{"formula": "interstitial K in amorphous W₂N", "case": "initial guess: largest voids, structure relaxed, mean across sites", "xc": "RPBE on r2SCAN geometries", "remark": "the same calculation in r2SCAN missed its lab check; a learned potential made the glass; single hops understate the barrier to diffusion", "lowest single-hop migration barrier [eV]": 3.42, "solution energy at the transition state of the lowest-barrier hop (bulk K reference) [eV]": 5.21}
{"formula": "interstitial Au in amorphous Ru₃₇Ta₃₇N₂₆", "case": "initial guess: largest voids, structure relaxed, mean across sites", "xc": "r2SCAN", "remark": "this method missed its lab check; a learned potential made the glass; single hops understate the barrier to diffusion", "lowest single-hop migration barrier [eV]": 1.60, "solution energy at the transition state of the lowest-barrier hop (bulk Au reference) [eV]": 3.11}
{"formula": "interstitial Rh in amorphous TiB₂", "case": "initial guess: largest voids, structure relaxed, mean across sites", "xc": "RPBE on r2SCAN geometries", "remark": "the same calculation in r2SCAN missed its lab check; a learned potential made the glass; the glass settled further at some sites; single hops understate the barrier to diffusion", "lowest single-hop migration barrier [eV]": 1.93, "solution energy at the transition state of the lowest-barrier hop (bulk Rh reference) [eV]": 0.90}
{"formula": "interstitial Rh in amorphous Ru₇₂B₂₈", "case": "initial guess: largest voids, structure relaxed, mean across sites", "xc": "RPBE on r2SCAN geometries", "remark": "the same calculation in r2SCAN missed its lab check; a learned potential made the glass; other atoms move most in some hops; single hops understate the barrier to diffusion", "lowest single-hop migration barrier [eV]": 1.43}